Simulation summary

| Formula | Symmetry | Case | Theory | Density of states within about 0.4 eV of the Fermi level [states/eV per atom] |
|---|---|---|---|---|
| CoWP | Pnma | - | DFT (PBEsol) | 0.618 |
| ZrNb₃C₄ | #166 | - | LAK | 0.312 |
| Si₂CGe | #31 | - | PBE+D3(BJ) | 0.126 |
| MnFeNi | #156 | Cr_Fe defect, 11.1% Cr | DFT (PBEsol) | 1.369 |